formula  system  method  remark  result
(0001) surface of β-Si3N4 bearing 6.0 Si-H bonds and 6.0 NH groups per square nanometer  MoF6 adsorbed, 1.50 nm² cell, gas at 10 Pa  transition-state theory on HSE06-D3(BJ)//r2SCAN+rVV10  not checked against measurements; includes a rearrangement of the surface; the adsorbed molecule has a nearly broken bond  log10 θeq of the intact molecule at 250 °C, neglecting reactions 0.0
hydroxylated m-ZrO2(-111) with 4.5 × 10¹⁴ bridging OH/cm²  reaction O-H* + Ru(cymene)(chd) → O-Ru(chd)(cymene·H)* (Ru(cymene)(chd) = (1,3-cyclohexadiene)(p-cymene)ruthenium), 1.33 nm² cell  ωB97M-V//r2SCAN+rVV10  r2SCAN+rVV10 missed its lab check on barriers; a lower path may exist  energy barrier with respect to the adsorbed state 2.02 eV; ETS relative to the separated reactants 0.67 eV
amorphous SiO2 with 4.1 OH per nm²  reaction AlH3(NMe3) → AlH3* + NMe3 (AlH3(NMe3) = trihydrido(trimethylamine)aluminium) at a full inhibitor layer of (dimethylamino)trimethylsilane (bound by SiMe3(NMe2) + H* → SiC3H9* + C2H7N; 2.8 per nm²), 1.45 nm² cell, gas at 10 Pa  transition-state theory on ωB97M-V//r2SCAN+rVV10  not checked against measurements; from a constrained structure, not a true saddle; one patch of a glass that a learned potential made; the products lie above the transition state; the slab has a lower form; with estimated vibrations  Arrhenius activation energy at 250 °C, relative to the adsorbed state 0.48 eV; common logarithm of the forward reaction rate coefficient (per second, from the adsorbed state) at 250 °C 8.1; log10 of the reactive uptake coefficient at 250 °C -5.7
amorphous MoO3 slab with a surface OH density of 4.1 per nm², modeling the native oxide on molybdenum  reaction O-H* + Ru(EtCp)2 → O-Ru(EtCp)* + EtCpH (Ru(EtCp)2 = bis(ethylcyclopentadienyl)ruthenium) at a full inhibitor layer of 3-hexyne (bound by hexyne + H* → C6H11*; 2.7 per nm²), less one molecule per cell,, 1.46 nm² cell  rev-vdW-DF2//r2SCAN+rVV10  not checked against measurements; an unconfirmed saddle; one patch of a glass that a learned potential made  ETS relative to the separated reactants 1.32 eV; energy barrier with respect to the adsorbed state 2.05 eV; change in transition-state energy on inhibition, inhibited minus uninhibited, most favourable site on each surface 1.30 eV
Ru(0001), with a full layer of H in fcc hollows  tricarbonyl(2,3-dimethylbutadiene)ruthenium adsorbed, 1.01 nm² cell  optB88-vdW//r2SCAN+rVV10  not checked against measurements  molecular adsorption energy (negative if bound) -0.73 eV
pristine (100) surface of TiN  reaction SiMe2(nOct)(NMe2) → SiMe2(nOct)* + NMe2* (SiMe2(nOct)(NMe2) = (dimethylamino)dimethyl(octyl)silane), 1.78 nm² cell  RPBE//r2SCAN+rVV10  r2SCAN+rVV10 missed its lab check on barriers  ETS relative to the separated reactants 2.92 eV
bare Mo(110)  inhibitor layer of benzenethiol (bound by PhSH → C6H5S* + ½ H2), 1.54 nm² cell  r2SCAN+rVV10  this method missed its lab check on layers' densities and losses  θ_sat, until sites run out or further molecules gain over 2.0 eV less than the first 2.0 molecules per nm²
amorphous HfO2 surface with 6.7 F atoms per nm²  reaction Ru(tmm)(CO)3 → Ru(tmm)(CO)2* + CO (Ru(tmm)(CO)3 = tricarbonyl(trimethylenemethane)ruthenium) at a full inhibitor layer of butanethiol (bound by BuSH + F* → C4H9S* + HF; 4.2 per nm²), 1.19 nm² cell  rev-vdW-DF2//r2SCAN+rVV10  not checked against measurements; a higher saddle may lie on the way; a surface atom is drawn up, over an unknown barrier; an unconfirmed saddle; one patch of a glass that a learned potential made; the slab has a lower form  ETS relative to the separated reactants 2.47 eV; energy barrier with respect to the adsorbed state 3.07 eV; change in transition-state energy on inhibition, inhibited minus uninhibited, most favourable site on each surface 1.57 eV